compound & case & functional & remark & thermochemical threshold energy at 0 K [eV] \\
\hline
the gas-phase dissociative ionization e⁻ + Al(OMe)2 → Al(OMe)⁺ + OCH3 + 2 e⁻ & - & CCSD(T)//ωB97X-D3(BJ) & not checked against measurements & 11.48 \\
gas-phase DEA channel Rh(allyl) + e⁻ → allyl⁻ + Rh & - & B2GP-PLYP-D3(BJ)//ωB97X-D3(BJ) & not checked against measurements; a ground state's spin is unsure; an atom's spin-orbit lowering may be too small & 2.83 \\
the gas-phase dissociative electron attachment e⁻ + In(NCO)2 → In(NCO) + NCO⁻ & - & r2SCAN-D4//ωB97X-D3(BJ) & not checked against measurements & -1.53 \\
the gas-phase dissociative ionization e⁻ + TeH(NEtMe) → TeH + NEtMe⁺ (rearranged) + 2 e⁻ & - & PBE0-D3(BJ)//ωB97X-D3(BJ) & not checked against measurements & 6.85 \\
gas-phase ion-pair formation e⁻ + Hf(SiMe3)Cl3 → HfCl3⁻ + SiMe3⁺ + e⁻ & - & B2GP-PLYP-D3(BJ)//ωB97X-D3(BJ) & not checked against measurements & 7.63 \\
the gas-phase dissociative ionization e⁻ + Sn(NHMe)(NEtMe) → Sn(NHMe)⁺ + NEtMe + 2 e⁻ & - & B2GP-PLYP-D3(BJ)//ωB97X-D3(BJ) & not checked against measurements & 9.09 \\
gas-phase dissociative ionization e⁻ + MoMe(CO)2 → MoMe(CO) + CO⁺ + 2 e⁻ & - & r2SCAN-D4//ωB97X-D3(BJ) & not checked against measurements & 15.90 \\
the gas-phase dissociative ionization e⁻ + AlF2(NH2) → AlF(NH2)⁺ + F + 2 e⁻ & - & r2SCAN-D4//ωB97X-D3(BJ) & not checked against measurements & 14.36 \\
the gas-phase ion-pair formation e⁻ + nacnac → CH3NC(CH3)CHC(CH3)NCH2⁺ + H⁻ + e⁻ & parent molecule: the neutral radical of the N,N'-dimethyl-2,4-pentanediiminato ligand & ωB97M-V//ωB97X-D3(BJ) & not checked against measurements & 8.73 \\
the gas-phase dissociative ionization e⁻ + MoCpH2 → MoH2⁺ (rearranged) + Cp + 2 e⁻ & - & CCSD(T)//ωB97X-D3(BJ) & not checked against measurements & 10.61 \\
gas-phase electron–ZrH3 collision process yielding the ZrH2⁺ fragment ion, a neutral H atom and 2 free electrons & - & ωB97M-V//ωB97X-D3(BJ) & not checked against measurements & 9.99 \\
process GeF(NH2)3(g) + e⁻ → Ge(NH2)3(g) + F⁺(g) + 2e⁻ & - & ωB97M-V//ωB97X-D3(BJ) & not checked against measurements & 23.04 \\